Compound, Symmetry, Case, Method, Remark, Result
PdNb₃S₆, R3̄, "(112̄0) face, thickness t = 8.7 Å", DFT-HSE06, -, calculated Eg 0.00 eV
Ni5Al2Ge, C2/m, "Zn substituting for Al, 1 in 8", HLE17, "doubtful: the average over energy may be far from the value at the Fermi level itself, and can even change the other way", DOS within ~0.4 eV of EF 0.492 states/eV per atom